{"formula": "α-cristobalite SiO2(101) surface with 4.9 single silanol groups per nm²", "case": "O atom (in C3H7O2V; bonded to V) of the adsorbed product of the step O-VO(OiPr)2* + H → O-VO(OiPr)* + iPrOH (earlier: VO(OiPr)3 binds at O-H and loses OiPr as iPrOH), coverage 0.61 per nm²", "xc": "r2SCAN ΔSCF on r2SCAN+rVV10 geometries", "remark": "not checked against measurements; the product may have lower forms", "core-level O 1s binding-energy shift (relative to O bonded to V in gaseous VO(OiPr)3) [eV]": -0.26, "initial-state part of the O 1s shift (relative to O bonded to V in gaseous VO(OiPr)3) [eV]": 0.02, "final-state (screening) part of the O 1s shift (relative to O bonded to V in gaseous VO(OiPr)3) [eV]": -0.28}
{"formula": "amorphous SiO2/amorphous InGaZnO4 heterostructure", "case": "O atom (bonded to 3 Si at 1.76 to 1.81 Å; 4.7 Å from the defect's centre; 5.7 Å into the amorphous SiO2 from the other interface) at an O vacancy (charge +2; 3.0 Å into the amorphous SiO2 from the interface) in a stack", "xc": "r2SCAN ΔSCF on HSE06 geometries", "remark": "atoms' shifts narrowly missed their lab check; one small model of the interface; includes a wider rearrangement of the stack; atoms move off their sites; not converged with the cell's size", "defect-induced shift in the O 1s binding energy of the same atom [eV]": 3.02}
{"formula": "amorphous indium gallium oxide with an atomic In:Ga ratio of 2:1", "case": "O atom (of those within 4 Å) whose 1s level changes most at interstitial H (charge -1)", "xc": "r2SCAN ΔSCF", "remark": "not checked against measurements; a learned potential made the glass; without the cell's charged background, about 0.2 eV higher per unit of positive charge; some sites aren't minima in HSE06; some sites include a lasting rearrangement of the glass; most sites probably have a lower form", "average O 1s chemical shift from the mean oxygen binding energy in the defect-free film (32 sites) [eV]": -0.32, "O 1s core-level shift (CLS) from the mean O 1s BE of the defect-free film, minimum across 32 sites [eV]": -0.88, "highest O 1s core-level shift among 32 sites, relative to the mean O 1s binding energy of the defect-free film [eV]": 0.52, "mean O 1s binding-energy shift of the 10 sites coordinated by 2 In and 1 Ga, referenced to the mean for O in the defect-free film [eV]": -0.53, "mean O 1s binding-energy shift of the 3 sites coordinated by 2 In and 2 Ga, referenced to the mean for O in the defect-free film [eV]": -0.23, "O 1s BE shift vs. the defect-free film's O mean (average of the 6 sites with 3 In as bonded neighbors) [eV]": -0.26}
{"formula": "amorphous In-Ga-Zn-O (In:Ga:Zn = 3:2:1)", "case": "O atom (of a hydroxyl; neighbours Ga at 1.90 Å (which has 5 O), Zn at 1.95 Å (4 O), In at 2.65 Å (6 O); H at 1.002 Å; 1.0 Å from the defect) at interstitial H (charge -1; as a hydroxyl; nearest metals Ga at 2.4 Å, Ga at 2.5 Å, Zn at 2.5 Å, In at 2.7 Å and In at 2.7 Å)", "xc": "HSE06 ΔSCF on r2SCAN geometries", "remark": "a learned potential made the glass; it may ionize in a larger cell; metals trap two of the electrons, and in HSE06 such forms are almost never as stable as charge +1; without the cell's charged background, about 0.2 eV higher per unit of positive charge", "O 1s XPS binding energy shift vs. the mean over O atoms in the defect-free film [eV]": 0.37}
{"formula": "amorphous In-Ga-Zn-O (In:Ga:Zn = 2:3:1)", "case": "O atom (neighbours Ga at 1.86 Å (which has 5 O), Ga at 1.91 Å (5 O), Zn at 2.03 Å (4 O); 2.8 Å from the defect) at an O vacancy holding one H (charge +1; as H on metal; the missing O was bonded to 1 In, 1 Ga and 1 Zn; nearest metals In at 1.7 Å, Zn at 2.1 Å, Ga at 2.4 Å, In at 3.2 Å and In at 3.4 Å)", "xc": "r2SCAN ΔSCF", "remark": "not checked against measurements; a learned potential made the glass; includes a lasting rearrangement of the glass; without the cell's charged background, about 0.2 eV higher per unit of positive charge", "O 1s XPS binding energy shift vs. the mean over O atoms in the defect-free film [eV]": -0.08}
{"formula": "amorphous indium gallium oxide with an atomic In:Ga ratio of 1:2", "case": "O atom (neighbours Ga at 1.78 Å (which has 4 O), In at 2.14 Å (4 O), In at 2.16 Å (6 O); 2.72 Å from the defect) at an O vacancy holding one H (charge -1; as H on metal; the missing O was bonded to 3 Ga; nearest metals Ga at 1.6 Å, In at 2.2 Å, Ga at 2.3 Å, Ga at 2.9 Å and Ga at 3.4 Å)", "xc": "HSE06 ΔSCF on r2SCAN geometries", "remark": "not checked against measurements; a learned potential made the glass; metals trap two of the electrons, and in HSE06 such forms are almost never as stable as charge +1; without the cell's charged background, about 0.2 eV higher per unit of positive charge", "O 1s XPS binding energy shift vs. the mean over O atoms in the defect-free film [eV]": -0.97}
{"formula": "amorphous HfO2 on amorphous SiO2", "case": "O atom (bonded to 1 Si at 1.62 Å and 2 Hf at 2.06 to 2.34 Å; 4.0 Å from the defect's centre; 0.9 Å into the amorphous HfO2 from the interface) at an O vacancy with added H (charge +1; 1.2 Å into the amorphous HfO2 from the interface) in a stack", "xc": "HSE06 ΔSCF", "remark": "atoms' shifts narrowly missed their lab check; one small model of the interface", "E_B − ⟨E_B⟩ for O 1s (average taken inside the amorphous HfO2 without the defect) [eV]": 1.23}
{"formula": "amorphous Ga-Zn oxide (Ga:Zn = 5:1)", "case": "O atom (neighbours Ga at 1.77 Å (which has 4 O), Ga at 1.90 Å (5 O); 3.57 Å from the defect) at an O vacancy holding one H (charge -1; as H on metal; the missing O was bonded to 3 Ga; nearest metals Ga at 1.6 Å, Ga at 2.1 Å, Ga at 2.2 Å, Zn at 3.2 Å and Ga at 3.6 Å)", "xc": "HSE06 ΔSCF on r2SCAN geometries", "remark": "not checked against measurements; a learned potential made the glass; metals trap two of the electrons; without the cell's charged background, about 0.2 eV higher per unit of positive charge", "O 1s XPS binding energy shift vs. the mean over O atoms in the defect-free film [eV]": -1.27}
{"formula": "monoclinic HfO2", "case": "Zr-Li pair (Zr_Hf–Li_i), charge +1, atom: O with 1 Li at 1.81 Å, 2 Hf at 2.11 Å and 1 Zr at 2.18 Å, 1.8 Å from the defect", "xc": "r2SCAN ΔSCF", "remark": "such values missed their lab check", "O 1s binding energy shift with respect to the corresponding site in the pristine bulk [eV]": 0.42, "O 1s BE shift referenced to the mean over O sites in the pristine host [eV]": 0.18, "initial-state O 1s binding-energy shift with respect to the corresponding site in the pristine crystal [eV]": 0.38, "final-state relaxation contribution to the O 1s BE shift from the perfect-lattice value at the same site [eV]": 0.04}
{"formula": "model structure 2 for the SiO2-on-Si(111) system", "case": "O atom (bonded to 1 Si at 1.55 Å; 0.0 Å from the defect's centre; 0.8 Å into the amorphous SiO2 from the interface) at an O dangling bond (backed by one Si) (charge -1; 0.8 Å into the amorphous SiO2 from the interface) in a stack", "xc": "r2SCAN ΔSCF on HSE06 geometries", "remark": "atoms' shifts narrowly missed their lab check; one small model of the interface", "defect-induced shift in the O 1s binding energy of the same atom [eV]": -4.30}
{"formula": "amorphous Al2O3/amorphous InGaZn4O7 heterostructure", "case": "O atom (bonded to 3 Al at 1.82 to 1.88 Å and 1 Zn at 2.23 Å; 4.6 Å from the defect's centre; 0.2 Å into the amorphous Al2O3 from the interface) at an O vacancy (charge +2; 2.2 Å into the amorphous InGaZn4O7 from the interface) in a stack", "xc": "PBEsol ΔSCF on HSE06 geometries", "remark": "atoms' shifts narrowly missed their lab check; one small model of the interface", "E_B − ⟨E_B⟩ for O 1s (average taken inside the amorphous Al2O3 without the defect) [eV]": 1.72, "initial-state contribution to the O 1s core-level shift relative to the mean line position inside defect-free amorphous Al2O3 [eV]": 1.93, "ΔBE(O 1s), final-state component, w.r.t. avg. BE inside defect-free a-Al2O3 [eV]": -0.21}
{"formula": "amorphous Al2O3/amorphous InGaZnO4 heterostructure", "case": "O atom (bonded to 1 H at 0.97 Å, 1 Ga at 1.85 Å and 1 Zn at 1.94 Å; bonded to the added H; 1.5 Å into the amorphous InGaZnO4 from the interface) at Sn on Ga's site with added H (charge +2; 2.0 Å into the amorphous InGaZnO4 from the interface) in a stack", "xc": "r2SCAN ΔSCF on HSE06 geometries", "remark": "atoms' shifts narrowly missed their lab check; one small model of the interface; includes a wider rearrangement of the stack", "defect-induced shift in the O 1s binding energy of the same atom [eV]": 2.56}
{"formula": "W(001)/orthorhombic Hf0.5Zr0.5O2/W(001) stack with 6.0 extra O atoms per nm²", "case": "O atom (bonded to 1 W at 2.00 Å and 2 Zr at 2.09 to 2.12 Å; 3.4 Å from the defect's centre; 2.1 Å into the orthorhombic Hf0.5Zr0.5O2 from the electrode's outer plane that the polarization points towards) at C on O's site (in the electrode's outer plane that the polarization points towards) in a stack", "xc": "LAK ΔSCF on r2SCAN geometries", "remark": "atoms' shifts narrowly missed their lab check; one small model of the interface; the stack has a lower, rebuilt form; atoms move off their sites; the shift's zero is unsure by a few tenths of an eV", "O 1s core-level shift from the average 3–5.5 Å-from-metal line of undefected orthorhombic Hf0.5Zr0.5O2 [eV]": 0.05}
{"formula": "amorphous In-Ga-Zn-O (In:Ga:Zn = 4:1:1)", "case": "O atom (neighbours Ga at 1.89 Å (which has 4 O), Ga at 1.89 Å (4 O), In at 2.27 Å (5 O), In at 2.28 Å (6 O); 2.49 Å from the defect) at an O vacancy (charge +2; the missing O was bonded to 3 In and 1 Ga; nearest metals Ga at 2.3 Å, In at 2.6 Å, In at 2.6 Å, In at 2.6 Å and Zn at 2.7 Å)", "xc": "LAK ΔSCF on r2SCAN geometries", "remark": "not checked against measurements; a learned potential made the glass; without the cell's charged background, about 0.2 eV higher per unit of positive charge", "O 1s XPS binding energy shift vs. the mean over O atoms in the defect-free film [eV]": 1.09}
{"formula": "a-Al2O3 between two W(110) contacts (6.2 extra O/nm²)", "case": "O atom (bonded to 4 Al at 1.83 to 2.09 Å; 4.0 Å from the defect's centre; 3.8 Å into the amorphous Al2O3 from the electrode's outer plane) at an O vacancy (3.8 Å into the amorphous Al2O3 from the electrode's outer plane) in a stack", "xc": "LAK ΔSCF on r2SCAN geometries", "remark": "atoms' shifts narrowly missed their lab check; one small model of the interface; the stack has a lower, rebuilt form; includes a wider rearrangement of the stack; a lower structure may be missing; the shift's zero is unsure by a few tenths of an eV", "O 1s binding energy shift with respect to the average in defect-free amorphous Al2O3 at 3–5.5 Å from the metal [eV]": 0.53}
{"formula": "clean Si0.5Ge0.5(100)-p(2×2) with buckled dimers", "case": "O atom (in O3Ru; bonded to Ru, and to Si and Ge of the surface; one of 2 alike) of reacted RuO4 (split into ORu (on Ge and Si), 2 × O (on Ge and Si) and O (on Si)), coverage 0.82 per nm²", "xc": "PBEsol ΔSCF on r2SCAN+rVV10 geometries", "remark": "not checked against measurements; one random arrangement of the alloy; other products may be lower", "O 1s binding energy shift relative to O bonded to Ru in gas-phase RuO4 [eV]": -3.96}